DFT results

W2TeMoO12 in Pmmm by MACE-MPA-0 (machine-learned potential) (remark: doubtful: the cell and its end members may not have kept one structure) -> mixing enthalpy with respect to P4/mmm W3MoO12 and P4/mmm Te3MoO12 -21.92 meV per atom
WTe2MoO12 in P4/mmm by SCAN (remark: doubtful: it includes the strain energy of another functional's geometry) -> mixing enthalpy with respect to P4/mmm W3MoO12 and P4/mmm Te3MoO12 -27.92 meV per atom